Computed values

PBE gives neutral V_Ni in Al3 Co1 Ni2 (No. 164) (pure-element reservoirs, 36-atom supercell) (remark: doubtful: it includes the strain energy of another functional's geometry) a formation energy of 0.90 eV. PBE+D3 predicts that neutral V_Ga in Al1 Ga1 O3 (No. 155) (pure-element reservoirs, 40-atom supercell) (remark: doubtful: it includes the strain energy of another functional's geometry) has a formation energy of 8.59 eV. PBEsol gives neutral V_Cd (next to 3 Se and 1 Te) in ordered CdSe0.5Te0.5 (No. 156) (pure-element reservoirs, 36-atom supercell) a formation energy of 2.57 eV. r2SCAN gives a neutral In vacancy (site 3 of 3) in In3Ga2AlAs6 (P3m1) (36-atom cell, from the pure elements) (remark: doubtful: it includes the strain energy of another functional's geometry) a formation energy of 3.40 eV. SevenNet-0 (machine-learned potential) gives neutral V_Zr in Sn1 Te4 Zr1 (No. 156) (pure-element reservoirs, 24-atom supercell) (remark: doubtful: it includes the strain energy of another functional's geometry) a formation energy of 3.23 eV. PET-OMat-S (machine-learned potential) gives a neutral Zn vacancy (site 1 of 3) in MgZn3O4 (P3m1) (32-atom cell, from the pure elements) a formation energy of 5.36 eV. PET-MAD-S 1.6+D3(BJ) (machine-learned potential) gives neutral V_Se in I2 S1 Sb2 Se1 (No. 11) (pure-element reservoirs, 24-atom supercell) a formation energy of 1.51 eV. r2SCAN+D4 gives a neutral O vacancy (site 3 of 3) in Li3AsO4 (Pmn21) (32-atom cell, from the pure elements) (remark: doubtful: it includes the strain energy of another functional's geometry) a formation energy of 3.56 eV. revTPSS gives neutral V_Hf in Hf1 S1 Se3 Sn1 (No. 156) (pure-element reservoirs, 24-atom supercell) (remark: doubtful: it includes the strain energy of another functional's geometry) a formation energy of 7.15 eV. MACE-MPA-0 (machine-learned potential) predicts that neutral V_Ge in ordered Ge0.1Si0.9 (No. 119) (Ge-rich limit, 50-atom supercell) has a formation energy of 2.47 eV. LDA predicts that neutral Cu_i in trigonal magnesium antimonide ((0001) biaxial strain ε = -1.5%, 45-atom cell, Mg-rich limit) (remark: doubtful: it includes the strain energy of another functional's geometry) has a formation energy of 0.93 eV. LDA gives neutral V_S (next to 3 Ta) in Mo1 S4 Ta1 (No. 187) (pure-element reservoirs, 24-atom supercell) (remark: doubtful: it includes the strain energy of another functional's geometry) a formation energy of 3.30 eV. PBEsol gives a neutral Cd vacancy in CdO (F-43m) (32-atom cell, O-rich) a formation energy of 3.05 eV. PBE+D3 gives neutral S_Te (site 3 of 4) in Bi1 S2 Sb3 Te4 (No. 8) (pure-element reservoirs, 30-atom supercell) (remark: doubtful: it includes the strain energy of another functional's geometry) a formation energy of -0.27 eV. SevenNet-l3i5 (machine-learned potential) gives a neutral Hf vacancy in HfTiO4 (Pmc21) (24-atom cell, from the pure elements) a formation energy of 14.78 eV. PBE+D3(BJ) gives neutral Te_Sb in antimony telluride (No. 166) (Sb-rich limit, 35-atom supercell) (remark: doubtful) a formation energy of 1.01 eV. r2SCAN predicts that a neutral Si vacancy (site 1 of 2) in Si3GeO8 (C2) (24-atom cell, from the pure elements) has a formation energy of 16.04 eV. SevenNet-0 (machine-learned potential) gives neutral V_C in C1 N1 Zr3 (No. 155) (pure-element reservoirs, 30-atom supercell) a formation energy of 1.41 eV. PBE predicts that neutral N_i in Al1 B6 Mg2 (No. 191) (pure-element reservoirs, 36-atom supercell) (remark: doubtful: it includes the strain energy of another functional's geometry) has a formation energy of 1.70 eV. PET-OMAD-S (machine-learned potential) predicts that neutral V_Zr in Hf1 N1 Zr1 (No. 31) (pure-element reservoirs, 24-atom supercell) has a formation energy of 3.50 eV. PBE predicts that neutral C_i in gold (No. 225) (pure-element reservoirs, 27-atom supercell) (remark: doubtful: it includes the strain energy of another functional's geometry) has a formation energy of 5.01 eV. PET-OMat-S (machine-learned potential) gives neutral V_Cu in Al4 Cu1 Ir1 (No. 97) (pure-element reservoirs, 24-atom supercell) a formation energy of 0.86 eV. PET-OMat-S (machine-learned potential) gives neutral Ge_C in C1 Ge1 Si2 (No. 160) ((0001) biaxial strain ε = +0.5% (indexed on the ordered crystal's axes), 28 atoms per cell, elemental reference states) a formation energy of -0.70 eV. PBEsol predicts that neutral V_Zr in ordered Hf0.75Zr0.25C (No. 65) (pure-element reservoirs, 32-atom supercell) has a formation energy of 9.62 eV.